SnSiGe5C in Cm by r2SCAN+SOC => enthalpy of mixing ΔH_mix from the Cm end members SnSi6C and SnGe6C 14.70 meV/atom